First-principles data

crystal & symmetry & theory & result \\
\hline
Y2ScRhAl3Ge2 & Amm2 & r2SCAN meta-GGA & bare Drude plasma energy 2.73 eV; lowest unscreened intraband plasma energy over electric-field directions 2.57 eV; lowest bulk plasmon energy 15.60 eV; solar absorptance αs (opaque) 51 %; visible light transmission (VLT) through a 10 nm film 22 %; hyperbolic spectral bandwidth Δ(ħω) 0.00 eV \\
InSc₆P₂S₃ & C2/m, monoclinic & r2SCAN meta-GGA & bare Drude plasma energy 3.18 eV; lowest unscreened intraband plasma energy over electric-field directions 2.91 eV; lowest bulk plasmon energy 17.88 eV; solar absorptance αs (opaque) 53 %; visible light transmission (VLT) through a 10 nm film 43 %; hyperbolic spectral bandwidth Δ(ħω) 0.00 eV \\
AuAc₂O₂ & I4/mmm, tetragonal & r2SCAN meta-GGA & bare Drude plasma energy 3.27 eV; lowest unscreened intraband plasma energy over electric-field directions 1.27 eV; lowest bulk plasmon energy 1.75 eV; width of the transparency window above the plasmon 0.73 eV; solar absorptance αs (opaque) 66 %; visible light transmission (VLT) through a 10 nm film 93 % \\
Y2PdGa10 & I4/mmm & r2SCAN meta-GGA & bare Drude plasma energy 3.86 eV; lowest unscreened intraband plasma energy over electric-field directions 1.99 eV; lowest bulk plasmon energy 14.15 eV; plasmonic figure of merit −ε′/ε″ at 633 nm 0.08; solar absorptance αs (opaque) 35 %; visible light transmission (VLT) through a 10 nm film 13 % \\